{"formula": "Cs2CrCl4 (cesium tetrachlorochromate(II))", "sg": "I4/mmm", "xc": "DFT-LDA", "DOS at the Fermi level [states/eV per atom]": 0.120, "spin polarization ratio near the Fermi energy [%]": 100, "maximum site-projected spin moment [Bohr magnetons]": 3.735}